According to PBEsol+DMFT, La2MnCuSi4 (Amm2) has a highest long-lived on-site d-electron moment in the paramagnetic (PM) phase of 2.098 Bohr magnetons and a maximum short-time (τ = 0) d-shell moment of 2.633 Bohr magnetons.
At the DFT-r2SCAN level, SrLa2Cu3Ag3 (P-62m) (-1.6% uniaxial strain along [11-20]) shows a lattice constant a of 7.880 angstrom, a lattice parameter c of 3.944 angstrom, a crystal density of 6.981 g/cm³, an average nearest-neighbor distance of 2.794 angstrom, a shortest La–neighbor distance in the first coordination shell of 3.204 angstrom and a d_max from La to its first coordination shell of 3.295 angstrom.
According to DFT-r2SCAN, NaFeH3 (P63/mmc) (spins parallel) has a mean density of states in a window of roughly ±0.4 eV centred on EF of 0.327 states/eV per atom and a spin polarization near the Fermi level of -66.28 %.
At the DFT-r2SCAN level, Ni3AgSn2Sb (Cm) shows a lattice constant a of 12.09 angstrom, a cell length b of 4.124 angstrom, a lattice parameter c of 5.053 angstrom, a crystal density of 8.843 g/cm³, an average nearest-neighbor distance of 2.537 angstrom and a conventional unit cell angle β of 106.4 deg.